DFT results

crystal & symmetry & case & theory & remark & result \\
\hline
Pd3Bi & Pmma, orthorhombic & r2SCAN-optimized geometry, lattice parameters a > b > c & LAK + Boltzmann transport with a constant mean free path & not checked against measurements & transverse orbital magnetoresistance Δρ/ρ (averaged over three axes, with field times mean free path at 100 T nm) 3.0 %; transverse orbital magnetoresistance Δρ/ρ (averaged over three axes, with field times mean free path at 1000 T nm) 59 %; longitudinal orbital magnetoresistance Δρ/ρ (averaged over three axes, with field times mean free path at 100 T nm) 1.7 %; longitudinal orbital magnetoresistance Δρ/ρ (averaged over three axes, with field times mean free path at 1000 T nm) 23 % \\
bcc W(110) / 3 atomic planes of Ta-terminated rock-salt TaN(111) / fcc Cu(111) junction & - & stack listed bottom to top, 10:9:12 surface unit cells, maximum strain 4.1%, twist between close-packed rows of successive crystals 0° then 29° & LAK + Landauer transport & the same calculation in r2SCAN missed its lab check on sharp joins of pure metals; an idealized interface & specific resistance 3.04 fΩ m²; mean electron reflection probability (incident from the lower W) 67.3 %; mean electron reflection probability (incident from the upper Cu) 78.5 %; Landauer conductance per area 0.2394 ×10¹⁵ S/m² \\
an isolated pair of neutral C and Ti atoms & - & lowest electronic state found, positive if the Ti end is positive & scalar-relativistic r2SCAN & - & dipole moment (0.35 Å apart) 1.79 D; dipole moment (0.4 Å apart) 1.01 D; dipole moment (0.45 Å apart) 0.40 D; dipole moment (0.5 Å apart) 0.20 D; dipole moment (0.6 Å apart) -3.15 D; dipole moment (0.7 Å apart) -3.08 D \\
initially bare C-type (bixbyite) In2O3(111) after HCl adsorption to a surface coverage of 6.8 per square nanometer & - & cell area 1.78 nm² & RPBE//r2SCAN+rVV10 & a rebuilt layer, which a real surface needn't reach & shift of the vacuum level from the unmodified surface (against the potential deep in the slab) 1.45 eV \\
low-density amorphous InGaZnO4 (5.53 g/cm³) & - & Ga atom (bonded to 4 O; 3.94 Å from the defect) at interstitial H (charge -1; as H on metal; nearest metals Zn at 1.6 Å, Zn at 1.7 Å, Zn at 2.9 Å, Zn at 3.1 Å and In at 3.3 Å) & LAK on r2SCAN geometries & such values missed their lab check; a learned potential made the glass; usually not the lowest form at this charge & quadrupole coupling C_Q of ⁷¹Ga 34.0 MHz \\
CH3C* dissociation to CH2C* + H* at the (211) surface of iridium & - & - & r2SCAN+rVV10//rev-vdW-DF2 & not checked against measurements & reaction energy (each species adsorbed separately) -0.29 eV \\
Si(001)-(2×1) with SB steps having rebonded edges and H passivation away from the reaction site & - & reaction SiH3Cl(g) → SiH2Cl* + H* (dissociative adsorption) at two neighbouring rebonded atoms at a step's foot (bare Si and bare Si), surface supercell of 4.73 nm² & transition-state theory on RPBE//r2SCAN+rVV10 & r2SCAN+rVV10 missed its lab check on barriers; a barrierless path may exist & log10 of the rate of crossing the barrier in s⁻¹ (from the gas at 1 Torr, per free site, 400 °C) 1.9; log10 of the rate of crossing the barrier in s⁻¹ (from the gas at 1 Torr, per free site, 600 °C) 2.2; log10 of the rate of crossing the barrier in s⁻¹ (from the gas at 1 Torr, per free site, 800 °C) 2.4; log10 of the rate of crossing the barrier in s⁻¹ (from the gas at 1 Torr, per free site, 1000 °C) 2.5 \\
organosilica glass (SiCOH) with Si:CH3 = 3:1 (model composition Si30C10O55H30) & - & reaction Si-O + H2O → Si-OH + H-O of one molecule with one Si-O bond, at a typical Si–O–Si linkage of 132°, breaking bond 1.62 Å, target Si bonded to 4 O, leaving O to 2 Si & r2SCAN+rVV10 & this method missed its lab check on reaction energies; the glass is a bond-switching model & free energy of reaction (each gas at 1 bar, 25 °C) 0.65 eV; free energy of reaction (each gas at 1 bar, 400 °C) 1.26 eV; free energy of reaction (each gas at 1 bar, 900 °C) 2.02 eV \\
a-InGaZnO (In:Ga:Zn = 3:1:1) & - & O atom (bonded to 1 In, 1 Ga and 2 Zn at 1.94 to 2.15 Å), quenched sample no. 1, free of defects & r2SCAN with semicore states & such values missed their lab check; a learned potential made the glass & quadrupole coupling C_Q of ¹⁷O -3.02 MHz \\
Y–Si co-doped polar o-phase ZrO2 (Pca2_1) with Y on 12.5% and Si on 6.25% of cation sites, compensated by vacancies on 3.12% of O sites & - & fully relaxed Zr26Y4Si2O62 supercell, one special quasi-random structure & DFT (PBEsol) & not checked against measurements & calculated band gap (counting any defect levels) 3.74 eV \\
SiH2I(ads) → SiH2(ads) + I(ads) on Si-terminated CoSi2(111) & - & - & harmonic transition-state theory on RPBE//rev-vdW-DF2 & - & log10 of the forward rate constant in s⁻¹ (200 °C) 11.2; log10 of the forward rate constant in s⁻¹ (300 °C) 11.4; log10 of the forward rate constant in s⁻¹ (400 °C) 11.6; log10 of the backward rate constant in s⁻¹ (300 °C, per site at unit coverages) 8.7 \\
the gas-phase dissociative ionization e⁻ + ScH(OMe)2 → Sc(OMe)2⁺ + H + 2 e⁻ & - & - & PBE0-D3(BJ)//ωB97X-D3(BJ) & not checked against measurements & thermochemical threshold energy at 0 K 8.61 eV \\
gaseous SnCl2(OH)2 & - & name: dichlorodihydroxotin & binary-encounter-Bethe (BEB) theory on Hartree-Fock orbitals with an ωB97M-V threshold & not checked against measurements & peak total electron-impact ionization cross section 12.0 Å²; electron energy at the peak of the ionization cross section 80 eV \\
SiH2 adsorbate on the (101) surface of α-cristobalite SiO2 with a single silanol coverage of 4.9 per nm² & - & intact molecule, surface coverage 0.61 nm^-2 & RPBE-D3//r2SCAN+rVV10 & the same calculation in r2SCAN+rVV10 missed its lab check; at best metastable, as a reacted form is lower in r2SCAN+rVV10 & adsorption energy (negative if bound) -0.97 eV \\
F-terminated α-Al2O3(0001) (10.2 F/nm²) & - & reaction Al(C2H5)* + 2 F* → Al vacancy + AlF2(C2H5)(g) at a top Al atom (originally bonded to 3 F and 3 O), rebuilt surface geometry, in-plane cell area 1.37 nm² & r2SCAN+rVV10 & not checked against measurements; a state may be metastable; the starting site has a lower form; the surface has many rebuilt forms, and lower ones may exist & desorption energy of the etch product 4.66 eV \\
the gas-phase ligand exchange Rh(hfac)(CO)2 + Al(CH3)3 → Rh(CH3)(CO)2 + Al(hfac)(CH3)2 & - & hfac: hexafluoroacetylacetonate & transition-state theory with Eckart tunneling on r2SCAN-D4//ωB97X-D3(BJ) & not checked against measurements; one step's saddle wasn't found in DFT; overstated, as the saddle lies below the reactants & log10 of the rate constant in cm³ molecule⁻¹ s⁻¹ (100 °C, high-pressure limit) -13.7; log10 of the rate constant in cm³ molecule⁻¹ s⁻¹ (200 °C, high-pressure limit) -14.1; log10 of the rate constant in cm³ molecule⁻¹ s⁻¹ (300 °C, high-pressure limit) -14.3; log10 of the rate constant in cm³ molecule⁻¹ s⁻¹ (400 °C, high-pressure limit) -14.3 \\
a-InGaZnO (In:Ga:Zn = 2:1:1) & - & Zn atom (bonded to 4 O; 3.52 Å from the defect) at an O vacancy (charge +2; the missing O was bonded to 2 In, 1 Ga and 1 Zn; nearest metals In at 2.1 Å, Zn at 2.4 Å, Ga at 2.4 Å, In at 2.7 Å and In at 3.5 Å) & r2SCAN meta-GGA & not checked against measurements; a learned potential made the glass; the structure isn't a minimum in HSE06; without the cell's charged background, about 0.2 eV higher per unit of positive charge; with the core hole its sign may differ & initial-state Zn 1s binding-energy shift (relative to its element's mean in the defect-free film) 0.29 eV; initial-state Zn 1s binding-energy shift (relative to the same atom without the defect) 0.06 eV \\
CH2C(OH)CHCO on Ru(0001) & - & - & RPBE//rev-vdW-DF2 & the same calculation in rev-vdW-DF2 missed its lab check & adsorption energy (negative if bound) -1.74 eV; formation energy (against CH4(g), H2O(g) and H2(g)) 5.77 eV \\
monoclinic zirconia & P21/c, monoclinic & yttrium–hydrogen defect pair (Y(Zr)–H(i)), charge 0, C1 symmetry, local vibrational mode: the 2nd highest of 2, a bend or wag of H across its bond to O & RPBE at r2SCAN's lattice & - & harmonic wavenumber 846 cm-1 \\
Al–Si co-doped polar o-phase Hf0.5Zr0.5O2 (Pca2_1) with Al on 12.5% and Si on 6.25% of cation sites, compensated by vacancies on 3.12% of O sites & - & fully relaxed Hf13Zr13Al4Si2O62 supercell, one special quasi-random structure & r2SCAN+rVV10 & the polar phase is strongly distorted & density 7.415 g/cm³; effective polar phonon frequency 290 cm-1 \\
rutile TiO2 with 4 interstitial H and 1 Ti vacancy in 16 formula units & - & lowest arrangement found, stress-free, space group C2/m, the ideal rutile cell's axes a ≤ b, single domain at 0 K and fixed strain & DFT-LDA & the same calculation in r2SCAN+rVV10 missed its lab check; functionals disagree over twofold along one direction; functionals disagree on whether it's polar; undoped rutile TiO2 comes out much too soft & lowest principal static permittivity 100; middle principal static permittivity 110; highest principal static permittivity 235 \\
aqueous-phase oxidation of the germanium–hydrogen bond of GeH2(GeH3)-H, a cluster representing germanium, by peroxyacetic acid & - & etchant conc. 1 M, single-step oxidation, 3 added explicit H₂O & ωB97M-V/SMD//B3LYP-D4 & this method missed its lab check; B3LYP-D4 and ωB97M-V disagree, so the saddle may be misplaced; probably too high, as this functional overestimates saddles with a long O-O bond; ωB97M-V's barriers for Ge and SiGe are far above those from measured etch rates & Gibbs energy barrier at 25 °C (largest rise from the reactants or any minimum reached first) 130.2 kJ/mol; log10 of the Eyring rate per bond in s⁻¹ (25 °C, 1 mol/L of etchant) -10.0; log10 of the second-order Eyring rate constant per bond in L mol⁻¹ s⁻¹ (25 °C, dilute limit) -10.0 \\
gallium oxide (Ga2O3) & C2/m, monoclinic & β-Ga₂O₃ prototype, setting b < c < a, β = 104°, tensile axis ∥ [001], other σ_ij = 0 & r2SCAN meta-GGA & - & strain energy (at 1% tensile strain) 0.7 meV/atom; strain energy (at 2.5% tensile strain) 4.7 meV/atom; strain energy (at 5% tensile strain) 18.3 meV/atom; strain energy (at 6.2% tensile strain) 27.8 meV/atom; strain energy (at 7.5% tensile strain) 38.8 meV/atom; strain energy (at 7.8% tensile strain) 41.4 meV/atom \\
product complex of the gas-phase protolysis Mo(CH2CHCH2)Cp(CO)2 + HCl → MoCpCl(CO)2 + CH3CHCH2 & - & spin multiplicity 1 & ωB97X-D3(BJ) & - & entropy at 298 K and 1 bar relative to the separated reactants -140.1 J/(mol K); total Hirshfeld charge on the first reactant's atoms 0.29 e \\
a Ga dangling bond (backed by two As and one O) near the interface of Al2O3 on Ga-terminated GaAs(001) & - & 0.5 Å into the GaAs from interface 2, the lower cation-terminated (001) face of GaAs against Al2O3, total charge 0, reaction: Ga• + H2 → Ga-H + H & r2SCAN + transition-state theory with a kT/h prefactor & one path at one site in one model; the released atom ends up bonded, not free; not checked against measurements & log10 of the zero-point-corrected forward rate per second (at 125 °C) 7.0; log10 of the zero-point-corrected forward rate per second (at 400 °C) 9.7; log10 of the zero-point-corrected reverse rate per second (at 125 °C) 7.8; log10 of the zero-point-corrected reverse rate per second (at 400 °C) 10.1 \\
amorphous gallium-zinc oxide (2:1 Ga:Zn) & - & O atom (bonded to 2 Ga and 1 Zn; 3.26 Å from the defect) at an O vacancy holding one H (charge -1; as H on metal; the missing O was bonded to 2 Ga and 2 Zn; nearest metals Ga at 1.1 Å, Ga at 1.7 Å, Zn at 2.5 Å, Ga at 3.2 Å and Zn at 3.4 Å) & LAK on r2SCAN geometries & such values missed their lab check; a learned potential made the glass; metals trap two of the electrons, and in HSE06 such forms are almost never as stable as charge +1; includes a lasting rearrangement of the glass & quadrupole coupling C_Q of ¹⁷O 5.76 MHz \\
an adlayer of atomic N on W(110) & - & 1.14 nm² cell & optB88-vdW//rev-vdW-DF2 & - & mean formation energy per adsorbate (0.9 per nm², against N2(g)) -1.90 eV; mean formation energy per adsorbate (5.3 per nm², against N2(g)) -1.95 eV; mean formation energy per adsorbate (7.0 per nm², against N2(g)) -1.92 eV; mean formation energy per adsorbate (8.8 per nm², against N2(g)) -1.77 eV; mean formation energy per adsorbate (10.5 per nm², against N2(g)) -1.58 eV; mean formation energy per adsorbate (12.3 per nm², against N2(g)) -1.41 eV \\
Cl loss from MoCl5* to give MoCl4* and Cl* on the Si-terminated (110) facet of Mo3Si already carrying 5.2 I adatoms per nm² & - & A = 1.35 nm² & RPBE//rev-vdW-DF2 & it binds differently on the clean surface & energy of the transition state less that on the clean surface, both relative to the gas 1.80 eV \\
C & Fd-3m & Mn on C's site, in its lowest form at each charge & HSE06 hybrid DFT & - & transition level above valence band (+1/0) 1.38 eV; pressure coefficient of the transition level's height above the valence band (+1/0) -1 meV/GPa; pressure coefficient of the transition level's depth below the conduction band (+1/0) 6 meV/GPa \\
H_i in the interfacial region of Si3N4 on Si(001) & - & 1.5 Å deep in the amorphous Si3N4 measured from interface #1, number of bonds: 1 to N for charge +1 e, 1 to Si for charge -1 e & HSE06 hybrid DFT & one site in one model & net spin moment (charge state +1) 0.00 μB; length of the H atom's shortest bond, to N (charge state +1) 1.021 Å; intrinsic atomic orbital (IAO) charge of the H atom (charge state +1) 0.33 e \\
layered hexagonal (held flat) AlN with Zn on 8.33% of the cation sites and Si on 8.33% of the cation sites & - & clamped to the wurtzite phase's (0001) plane at -1% biaxial strain, one quasi-random Al40Zn4Si4N48 cell & r2SCAN meta-GGA & not checked against measurements & energy relative to the wurtzite film 534.0 meV per formula unit \\
Ni2Al3 & P-3m1, trigonal & migration of the carbon interstitial, fastest diffusion direction, in the (001) plane, p(CH4) = p(H2) = 1 bar, assuming a dilute solution and no compound formation & r2SCAN+rVV10 + harmonic transition-state theory on rescaled r2SCAN geometries and vibrations & not checked against measurements & log10 of the permeability in atoms/(m s) (100 °C) -29.6; log10 of the permeability in atoms/(m s) (400 °C) -4.0; log10 of the permeability in atoms/(m s) (800 °C) 8.1 \\